SnBiSbTe4, sheet / PBEsol / electron affinity 4.24 eV